With DFT (PBE), we obtain for a freestanding sheet of PbSO3 a hole effective mass (harmonic mean over directions) of 4.488 m₀.
With DFT (PBEsol), we obtain for ordered MgSn0.5Si0.5O3 (R3) (remark: doubtful) a hole effective mass (harmonic mean over directions) of 2.070 m₀.
Calculations on ordered Sc0.6Al0.4N (I4/mmm) with r2SCAN meta-GGA yield a hole effective mass (harmonic mean over directions) of 0.346 m₀.
Calculations on SrPb2BaHF7 (Amm2) with DFT (PBEsol) (remark: doubtful) yield a hole effective mass (harmonic mean over directions) of 4.771 m₀.
Calculations on BaPbTiSnO6 (Pm) with optB86b-vdW+U (remark: doubtful) yield a hole effective mass (harmonic mean over directions) of 1.436 m₀.
With TPSS, we obtain for Mg3ZnCd2Te6 (P31m) a hole effective mass (harmonic mean over directions) of 0.314 m₀.
Calculations on ordered Zn0.25Cd0.75Te0.5Se0.5 (Cmm2) with r2SCAN+D3(BJ) yield a hole effective mass (harmonic mean over directions) of 0.232 m₀ and an excess enthalpy over a mechanical mixture of P-43m ZnCd3Te4 and P-43m ZnCd3Se4 of 16.51 meV per atom.
With r2SCAN meta-GGA, we obtain for Ga6P3SbAs2 (Pm) a hole effective mass (harmonic mean over directions) of 0.176 m₀ and an excess enthalpy over a mechanical mixture of Pm Ga2PAs and Pm Ga2PSb of 13.10 meV per atom.
Calculations on SiGe3N4O2 (P1) with DFT-LDA (remark: doubtful) yield a hole effective mass (harmonic mean over directions) of 2.307 m₀.
Calculations on Hf2TiS6 (C2/m) with DFT (PBE) yield a hole effective mass (harmonic mean over directions) of 0.688 m₀.
With DFT-LDA, we obtain for a freestanding sheet of ordered Sn0.5Ge0.5S (P2_1/m) (2-layer) a hole effective mass (harmonic mean over directions) of 0.434 m₀.
With r2SCAN+D3(BJ), we obtain for a freestanding sheet of Sb2SeTe2 (R3m) (1 monolayer) a hole effective mass (harmonic mean over directions) of 0.277 m₀.
With DFT (PBEsol), we obtain for ordered Ga0.75Al0.25N (Cm) a hole effective mass (harmonic mean over directions) of 0.570 m₀.
Calculations on ordered ZnTe0.25Se0.75 (P-43m) with PBE+U yield a hole effective mass (harmonic mean over directions) of 0.211 m₀, an arithmetic mean of the Voigt and Reuss shear moduli of 25.21 GPa, a Hill Young's modulus E_H of 65.12 GPa, an ω_max(Γ) of the simulation cell of 194.0 cm^-1 and an excess enthalpy over a mechanical mixture of F-43m ZnSe and F-43m ZnTe of 17.31 meV per atom.
With DFT (PBE), we obtain for ordered Ga0.8Al0.2As0.1P0.3Sb0.6 (P1) (remark: doubtful: the gap is so narrow that the bands may be inverted) a hole effective mass (harmonic mean over directions) of 0.060 m₀.
Calculations on Ga3Al5Sb7As (P1) with r2SCAN meta-GGA yield a hole effective mass (harmonic mean over directions) of 0.137 m₀ and an excess enthalpy over a mechanical mixture of Cm Ga3Al5Sb8 and Cm Ga3Al5As8 of 16.76 meV per atom.